Simulation summary

crystal  symmetry  case  theory  result
cubic zinc indium sulfide  Fd-3m  -  GGA-PBEsol  lowest optical-branch frequency at the BZ center (negative for an imaginary mode) 47.95 cm-1; directionally averaged lattice thermal conductivity κ_L at 300 K 6.277 W/(m K); lattice thermal conductivity (κ_xx + κ_yy + κ_zz)/3 at 300 K with one isotope per element 6.304 W/(m K)
Mg3Sb2  P-3m1  +1% uniaxial strain along [11-20]  GGA-PBEsol  lowest optical-branch frequency at the BZ center (negative for an imaginary mode) 73.71 cm-1